At the LDA level, PbCd3Se4 in Cm (+2.4% biaxial strain in the (100) plane, other dimensions held) shows an average in-plane stress (tensile positive) of 2.097 GPa. At the PBEsol level, Pb₃Na in P4/mmm (under biaxial strain of -2.25% in the (110) plane, other dimensions fixed) shows an average in-plane stress (tensile positive) of -2.131 GPa. According to PBEsol, pyrochlore Ta₂Cd₂O₇ (under biaxial strain of +3% in the (001) plane, other dimensions fixed) has an average in-plane stress (tensile positive) of 10.20 GPa. According to PBE, Hf2TiSiO8 in Cmm2 (+2% biaxial strain in the (100) plane, other dimensions held) has an average in-plane stress (tensile positive) of 10.49 GPa. At the PBEsol level, AgCu2Sn in Amm2 (-0.75% biaxial strain in the (100) plane) (remark: doubtful) shows an average in-plane stress (tensile positive) of -1.030 GPa. At the PBEsol level, PtK₂C₂ in P3̄m1 (+3% (112̄0) biaxial strain) shows an average in-plane stress (tensile positive) of 5.134 GPa. According to optB88-vdW, WS3 in Pm-3m (+2.4% biaxial strain in the (111) plane) has an average in-plane stress (tensile positive) of 2.474 GPa. At the PBEsol level, chalcopyrite GaAgSe₂ (under biaxial strain of +4.5% in the (001) plane, other dimensions fixed) shows an average in-plane stress (tensile positive) of 4.835 GPa. At the PBE level, orthorhombic Ta₃N₅ (+1.6% (001) biaxial strain) shows an average in-plane stress (tensile positive) of 7.495 GPa. At the PBE level, Hf2ZrTiO8 in P-42m (-3% biaxial strain in the (001) plane) shows an average in-plane stress (tensile positive) of -14.14 GPa. At the PBE level, Zn₅Ag₅Sr₂ in P6mm (+0.5% (0001) biaxial strain) shows an average in-plane stress (tensile positive) of 0.526 GPa. At the PBEsol level, ordered PbSe₀.₅Te₀.₅ in Pmc2₁ (+1.5% (100) biaxial strain) shows an average in-plane stress (tensile positive) of 0.868 GPa.